{"formula": "YCoGe₂", "sg": "Cmcm", "xc": "DFT (r2SCAN)", "density [g/cm³]": 6.95, "energy above competing phases [meV/atom]": 7, "cohesive energy [eV/atom]": 4.76, "states at Fermi level [per eV per atom]": 0.43}
{"formula": "Sc₃SiSe₂", "sg": "C2/c", "xc": "DFT (r2SCAN)", "shear modulus [GPa]": 57, "Young's modulus [GPa]": 140}
{"formula": "Mg₂HgTe₃", "sg": "Cc", "xc": "r2SCAN+rVV10", "formation energy [eV per atom]": -0.7}
{"formula": "MgHgTe₂", "sg": "P-4m2", "xc": "hybrid DFT (HSE06)", "calculated least direct gap [eV]": 1.36, "density [g/cm³]": 5.77, "energy above competing phases [meV/atom]": 11}
{"formula": "CuPtSbS3", "sg": "P212121", "xc": "DFT (r2SCAN)", "lattice thermal conductivity along a at 300 K by the Boltzmann equation in r2SCAN [W/(m K)]": 2.03, "lattice thermal conductivity along b at 300 K by the Boltzmann equation in r2SCAN [W/(m K)]": 3.93, "lattice thermal conductivity along c at 300 K by the Boltzmann equation in r2SCAN [W/(m K)]": 2.25, "free path beyond which half of the heat is carried at 300 K by the Boltzmann equation in r2SCAN [nm]": 57.5, "mean lattice thermal conductivity with one isotope of each element at 300 K by the Boltzmann equation in r2SCAN [W/(m K)]": 2.76, "share of the heat-carrying phonons' scattering that is by four-phonon collisions at 300 K by the Boltzmann equation in r2SCAN [%]": 15.1}
{"formula": "LaAgIn₅", "sg": "P4/mmm", "xc": "DFT (PBEsol)", "volume [Å³ per atom]": 25}
{"formula": "barium zinc oxide", "sg": "P3₁21", "xc": "HSE06, on the structure from r2SCAN", "electronic permittivity in HSE06": 3.60}
{"formula": "YGa₂", "sg": "P6/mmm", "xc": "DFT (r2SCAN)", "magnetic moment [μB per atom]": 0.0}
{"formula": "Ti2CH", "sg": "R-3m", "xc": "isotropic Eliashberg theory in PBEsol", "superconducting temperature by isotropic Eliashberg theory [K]": 1.9}
{"formula": "Ca₄Te₃S", "sg": "R3m", "xc": "DFT (r2SCAN)", "magnetic moment [μB per atom]": 0.0}
{"formula": "UZrC2", "sg": "R-3m", "xc": "DFT (r2SCAN)", "formation energy [eV per atom]": -0.6}
{"formula": "Sr2Hf3O8", "sg": "C2/m", "xc": "hybrid DFT (HSE06)", "calculated band gap [eV]": 5.3}